Calculated properties

tetragonal rutile VO2, (100) facet, film thickness 9.1 Å / GGA-PBE / electron work function: 5.60 eV; vs measured: VO2 (P21/c): work function = 4.81 eV
tetragonal HfSnSiGeO8 (I-4m2, #119) / GGA-PBE / directionally averaged hole effective mass (harmonic mean): 2.279 m_0
rhombohedral In2CO (R3m, #160), neutral vacancy on the indium sublattice (next to 1 C and 3 O), 28-atom cell, chemical potentials of the pure elements / MACE-MPA-0 (machine-learned potential) / E_form: 1.83 eV
Cs2PtC2 (P-3m1), Au substituting for Pt, 1 in 6 / r²SCAN / cell parameter a: 5.720 angstrom / cell length c: 5.224 angstrom / average distance from the impurity site to the 2 nearest atoms: 1.987 angstrom / relative change in mean atomic volume: 0.985 %
rhombohedral In3Ga2P4As (R3m, #160), (11-20) facet, film thickness 6.2 Å / GGA-PBE / conduction band minimum below the vacuum level: 4.59 eV
orthorhombic FePtPd2Ni4 (Pmm2, #25), neutral vacancy on the nickel sublattice (site 2 of 4), -0.5% equibiaxial strain parallel to (010) ({100} of the underlying tetragonal lattice), 32-atom simulation cell, pure elements as reservoirs / GGA-PBEsol / E_form: 1.49 eV
WMo2 (P-3m1), (10-10) surface, 15.3 Å film / GGA-PBE / electron work function: 4.05 eV
wulfenite (PbMoO4), (001) facet, film thickness 6.2 Å / r²SCAN+rVV10 / surface energy σ: 0.43 J/m^2